Simulation summary

* bare α-quartz SiO2(0001), closed by siloxane bridges, recoil ejection of O from the surface, kick 50° from the outward normal at a random open azimuth to the O atom, which has 2 O-Si bonds to the surface and is outermost, 1.44 nm² cell at 0 K: r2SCAN meta-GGA mean length of its O-Si bonds to the surface (before the kick) 1.61 Å, Bader effective charge of the struck oxygen atom before momentum transfer -1.61 e, mean Bader charge ⟨q_Si⟩ of its bonding partners before the recoil 3.22 e